{"compound": "Ir2GeTe", "space_group": "Pmc21", "method": "r2SCAN+rVV10", "ρ_calc [g cm⁻³]": 13.78, "formation energy ΔE_cp relative to the most competing phases [meV atom⁻¹]": 266, "E_coh [eV per atom]": 5.47, "D(E_F) [per eV per atom]": 0.46}